According to rev-vdW-DF2, ScSb3Se4Te2 (space group Cm) (-3% uniaxial strain along [010], other dimensions held) has a calculated band gap of 0.3 eV.
At the MS0 level, PbCd4Se2Te3 (space group I-4m2) shows a calculated band gap of 1.0 eV.
According to r2SCAN, Y6ScBN8 (space group P2/m) has a calculated band gap of 0.7 eV.
According to r2SCAN, Co6TaSi4 (space group P-6m2, #187) has a calculated band gap of 0.0 eV.